DFT results

formula; space group; case; theory; remark; surface energy [J m-2]
B1 MgS; -; (001) facet, d_slab = 15.5 Å; LDA; doubtful: it includes the strain energy of another functional's geometry; 0.69
Ge2SiN4; P2_1/m, No. 11; (010) facet, d_slab = 6.1 Å; GGA-PBEsol; -; 2.28
NbCoO4; C2/m, No. 12; (110) facet, d_slab = 7.2 Å; PET-MAD-S 1.6 (machine-learned potential); -; 0.99
face-centered cubic Ba; -; (111) facet, d_slab = 7.1 Å; LDA; -; 0.39